| formula | system | functional | remark | ν̃_harm [1/cm] |
|---|---|---|---|---|
| α-cristobalite SiO2(101) with 4.9 single silanols per nm² | gain peak (mostly the O-H stretch of hydrogen-bonded OH bonded to Si) in the infrared difference spectrum (after less before, reacting groups only, field normal to the surface, 20 cm-1 line width) of the step O-SiMe3* + MoO2Cl2 → O-MoO2Cl* + SiMe3Cl (earlier: SiMe3(NMe2) binds at O-H and loses NMe2 as HNMe2), 1.6 nm² cell | r2SCAN+rVV10 | such values missed their lab check in r2SCAN+rVV10; the product may have lower forms | 3563 |